Crystal, Space group, Case, Method, Energy relative to the unstrained cell [meV/atom], "Mean in-plane stress, positive in tension [GPa]"
Si4GeSn3, Cm, -1.2% biaxial strain in the (001) plane, PET-OMat-S (machine-learned potential), 2.086, -1.110